Simulation summary

formula & system & functional & remark & result \\
\hline
Zn-doped 4H-SiC (P6₃mc, 3.0×10²¹ cm⁻³, 6.25% of Si sites substituted) & periodically repeated neutral dopants, h site coordinated by 4 C, r2SCAN lattice constants of the pristine host, site symmetry 3m, no SOC & TASK on r²SCAN geometries & not checked against measurements; another form is close in energy, and other methods may prefer it; its carriers are neither clearly free nor bound & doping-induced shift ΔE of the lowest sublevel of the split CB edge for minority-spin electrons 0.081 eV; spectral weight of the lowest level of the split conduction band edge (minority spin) 24 %; ΔE$_{CBM}$ (doped − undoped, 2nd-lowest sublevel, minority spin) 0.211 eV; spectral weight of the 2nd-lowest sublevel of the split CB edge for minority spin 40 %; doping-induced shift of the third-lowest level into which the conduction band edge splits, minority spin 0.567 eV; spectral weight of the third-lowest CBM-derived level (minority spin) 21 % \\
CdTe (F-43m) at a substitutional N doping level of 4.5×10²⁰ cm⁻³ (Te-site dopant fraction x = 3.12%) & ordered doping with neutral centers, lattice parameters constrained to undoped r2SCAN+rVV10 values, excluding spin-orbit coupling & TASK on r²SCAN geometries & not checked against measurements & ΔE$_C$ on doping, lowest sublevel of the split edge -0.253 eV; spectral weight (split conduction band edge, lowest level) 82 %; shift of the second-lowest split CBM level upon doping 0.710 eV; spectral weight of the second-lowest level of the split conduction band edge 12 % \\
Cl-doped 2H-MoSe$_2$ (P63/mmc, 6.25% of Se sites substituted, 2.0×10²¹ cm⁻³) & no SOC, bulk layered, periodic neutral dopants at the undoped r2SCAN+rVV10 lattice constants, 3m site & r²SCAN on r²SCAN+rVV10 geometries & not checked against measurements; another form is close in energy, and other methods may prefer it & doping-induced shift of the lowest majority-spin CBM sublevel -0.492 eV; spectral weight of the lowest majority-spin level of the split conduction band minimum 16 %; energy change from undoped to doped crystal for the second-lowest majority-spin sublevel of the conduction band minimum -0.138 eV; share of spectral weight in the second-lowest sublevel of the split CBM, majority spin 58 %; ΔE on doping of the third-lowest level into which the CB edge splits, majority spin 0.112 eV; spectral weight of the third-lowest level into which the conduction band edge splits, majority spin 12 % \\
GaSb (F-43m) with Pb on 3.12% of the Ga sites (5.5×10²⁰ cm⁻³) & periodic array of neutral dopants, at the undoped r2SCAN+rVV10 lattice, no spin-orbit coupling & LAK on r²SCAN geometries & not checked against measurements; its carriers are neither clearly free nor bound & doping-induced shift of the lowest majority-spin CBM sublevel -0.473 eV; spectral weight of the lowest majority-spin level of the split conduction band minimum 12 %; energy change from undoped to doped crystal for the second-lowest majority-spin sublevel of the conduction band minimum -0.024 eV; share of spectral weight in the second-lowest sublevel of the split CBM, majority spin 85 % \\
Mo-substituted In$_2$O$_3$ (Ia-3, 1.56% of In atoms replaced, dopant density 4.8×10²⁰ cm⁻³) & periodic supercell, dopant charge state q = 0, site next to 6 O, undoped r2SCAN cell parameters, site point group -3, SOC not included & TASK on r²SCAN geometries & not checked against measurements; another form is close in energy, and other methods may prefer it; dopant states pin the Fermi level, so the carrier count is an estimate & doping-induced shift of the lowest majority-spin CBM sublevel -0.090 eV; spectral weight of the lowest majority-spin level of the split conduction band minimum 31 %; energy change from undoped to doped crystal for the second-lowest majority-spin sublevel of the conduction band minimum 0.080 eV; share of spectral weight in the second-lowest sublevel of the split CBM, majority spin 68 % \\
BAs:C (F-43m, [C] = 1.1×10²¹ cm⁻³, 3.12% of the B sublattice) & periodic charge-neutral doping, pristine r2SCAN lattice constants, SOC not included & HSE06 on r²SCAN geometries & not checked against measurements & ΔE$_C$ on doping, lowest sublevel of the split edge -0.184 eV; spectral weight (split conduction band edge, lowest level) 64 %; shift of the second-lowest split CBM level upon doping -0.011 eV; spectral weight of the second-lowest level of the split conduction band edge 28 %; doping-induced shift of the third-lowest sublevel of the split conduction band edge 0.712 eV; spectral weight of level 3 (third-lowest in energy) of the split conduction band edge 7 % \\
Fd-3m Ge with [Se_Ge] = 1.4×10²¹ cm⁻³ (3.12% of lattice sites) & neutral dopants in a periodic supercell, undoped r2SCAN lattice parameters, without SOC, CBM taken at L & HSE06 on r²SCAN geometries & not checked against measurements; its carriers are neither clearly free nor bound; the conduction band edge is ill-defined & ΔE$_C$ on doping, lowest sublevel of the split edge -0.860 eV; spectral weight (split conduction band edge, lowest level) 20 %; shift of the second-lowest split CBM level upon doping -0.051 eV; spectral weight of the second-lowest level of the split conduction band edge 74 % \\
diamond (Fd-3m) with 0.781% of the C atoms replaced by As (1.4×10²¹ cm⁻³) & periodic charge-neutral doping, pristine r2SCAN lattice constants, SOC not included & LAK on r²SCAN geometries & not checked against measurements & ΔE$_C$ on doping, lowest sublevel of the split edge -0.210 eV; spectral weight (split conduction band edge, lowest level) 53 %; shift of the second-lowest split CBM level upon doping -0.057 eV; spectral weight of the second-lowest level of the split conduction band edge 44 % \\
Pb-doped 4H-SiC (P6₃mc, 1.3×10²¹ cm⁻³, 2.78% of Si sites substituted) & periodically repeated neutral dopants, h site coordinated by 4 C, r2SCAN lattice constants of the pristine host, site symmetry 3m, no SOC & LAK on r²SCAN geometries & not checked against measurements; another form is close in energy, and other methods may prefer it & ΔE$_C$ on doping, lowest sublevel of the split edge 0.008 eV; spectral weight (split conduction band edge, lowest level) 82 %; shift of the second-lowest split CBM level upon doping 0.217 eV; spectral weight of the second-lowest level of the split conduction band edge 15 % \\
Pb-doped InGaZnO$_4$ (R3m, 6.25% of In sites, 7.7×10²⁰ cm⁻³) & crystal with separate Ga and Zn layers, neutral dopants in a periodic supercell, undoped r2SCAN lattice parameters, without SOC & r2SCAN meta-GGA & not checked against measurements; its carriers are neither clearly free nor bound; the conduction band edge is ill-defined & doping-induced shift of the lowest majority-spin CBM sublevel -0.592 eV; spectral weight of the lowest majority-spin level of the split conduction band minimum 54 %; energy change from undoped to doped crystal for the second-lowest majority-spin sublevel of the conduction band minimum 0.529 eV; share of spectral weight in the second-lowest sublevel of the split CBM, majority spin 45 % \\
InP (F-43m) at a substitutional B doping level of 6.1×10²⁰ cm⁻³ (In-site dopant fraction x = 3.12%) & ordered doping with neutral centers, lattice parameters constrained to undoped r2SCAN+rVV10 values, excluding spin-orbit coupling & r2SCAN meta-GGA & not checked against measurements & ΔE$_C$ on doping, lowest sublevel of the split edge -0.162 eV; spectral weight (split conduction band edge, lowest level) 87 %; shift of the second-lowest split CBM level upon doping 0.552 eV; spectral weight of the second-lowest level of the split conduction band edge 11 % \\
O-doped 2H-MoSe$_2$ (P63/mmc, 6.25% of Se sites substituted, 2.0×10²¹ cm⁻³) & layered bulk, neutral dopants in a periodic supercell, undoped r2SCAN+rVV10 lattice parameters, without SOC & HSE06 on r²SCAN+rVV10 geometries & not checked against measurements & ΔE$_C$ on doping, lowest sublevel of the split edge 0.070 eV; spectral weight (split conduction band edge, lowest level) 58 %; shift of the second-lowest split CBM level upon doping 0.144 eV; spectral weight of the second-lowest level of the split conduction band edge 12 %; doping-induced shift of the third-lowest sublevel of the split conduction band edge 0.288 eV; spectral weight of level 3 (third-lowest in energy) of the split conduction band edge 18 % \\
AlSb (F-43m) with O on 6.25% of the Sb sites (1.1×10²¹ cm⁻³) & periodic array of neutral dopants, at the undoped r2SCAN+rVV10 lattice, site symmetry 3m, no spin-orbit coupling & TASK on r²SCAN geometries & not checked against measurements & doping-induced shift ΔE of the lowest sublevel of the split CB edge for minority-spin electrons -0.714 eV; spectral weight of the lowest level of the split conduction band edge (minority spin) 7 %; ΔE$_{CBM}$ (doped − undoped, 2nd-lowest sublevel, minority spin) 0.046 eV; spectral weight of the 2nd-lowest sublevel of the split CB edge for minority spin 68 %; doping-induced shift of the third-lowest level into which the conduction band edge splits, minority spin 0.387 eV; spectral weight of the third-lowest CBM-derived level (minority spin) 13 % \\
sulfur-doped cubic BN (space group F-43m), 1.56% N-site substitution, 1.3×10²¹ cm⁻³ & periodic charge-neutral doping, pristine r2SCAN lattice constants, SOC not included & LAK on r²SCAN geometries & not checked against measurements & ΔE$_C$ on doping, lowest sublevel of the split edge -0.195 eV; spectral weight (split conduction band edge, lowest level) 33 %; shift of the second-lowest split CBM level upon doping -0.150 eV; spectral weight of the second-lowest level of the split conduction band edge 66 % \\
SiC (polytype 3C, space group F-43m, dopant S, Si-site dopant occupancy 3.12%, concentration 1.5×10²¹ cm⁻³) & periodically repeated neutral impurity with 3m point symmetry, at the pure host's r2SCAN lattice constants, SOC not included & r2SCAN meta-GGA & not checked against measurements; the conduction band edge is ill-defined & ΔE$_C$ on doping, lowest sublevel of the split edge -0.832 eV; spectral weight (split conduction band edge, lowest level) 12 %; shift of the second-lowest split CBM level upon doping 0.040 eV; spectral weight of the second-lowest level of the split conduction band edge 66 %; doping-induced shift of the third-lowest sublevel of the split conduction band edge 0.471 eV; spectral weight of level 3 (third-lowest in energy) of the split conduction band edge 9 % \\
P-4m2 phase of InAlP$_2$ in which carbon substitutes for 12.5% of the aluminum atoms (1.4×10²¹ dopants per cm³) & ordered alloy, neutral dopants (periodic supercell), pristine r2SCAN lattice, site symmetry C$_s$, spin-orbit coupling excluded & r2SCAN meta-GGA & not checked against measurements; another form is close in energy, and other methods may prefer it; the conduction band edge is ill-defined & doping-induced shift ΔE of the lowest sublevel of the split CB edge for minority-spin electrons -0.624 eV; spectral weight of the lowest level of the split conduction band edge (minority spin) 16 %; ΔE$_{CBM}$ (doped − undoped, 2nd-lowest sublevel, minority spin) -0.090 eV; spectral weight of the 2nd-lowest sublevel of the split CB edge for minority spin 8 %; doping-induced shift of the third-lowest level into which the conduction band edge splits, minority spin 0.168 eV; spectral weight of the third-lowest CBM-derived level (minority spin) 40 % \\
2H-WSe$_2$ (P63/mmc) with a substitutional Br_Se density of 3.2×10²⁰ cm⁻³ (1% of the Se sublattice) & layered bulk, neutral dopants in a periodic supercell, undoped r2SCAN+rVV10 lattice parameters, without SOC & LAK on r²SCAN+rVV10 geometries & not checked against measurements & ΔE$_C$ on doping, lowest sublevel of the split edge -0.064 eV; spectral weight (split conduction band edge, lowest level) 76 %; shift of the second-lowest split CBM level upon doping 0.006 eV; spectral weight of the second-lowest level of the split conduction band edge 14 % \\